Calculated properties

Within PBE, sodium osmium sulfide (Na2OsS4) (P-62m, No. 189) is found to have an electronic density of states near the Fermi level (within about 0.4 eV) of 0.672 states/eV per atom.
Within PET-MAD-S 1.6 (machine-learned potential), sodium lithium fluoride (Na2Li3F5) (I4/mmm, No. 139) is found to have a Hill shear modulus of 32.27 GPa, a Hill Young's modulus EH of 82.23 GPa, a stiffness matrix element C11 of 109.3 GPa, a stiffness matrix element C12 of 38.55 GPa, a stiffness matrix element C13 of 30.22 GPa and a stiffness matrix element C33 of 129.9 GPa.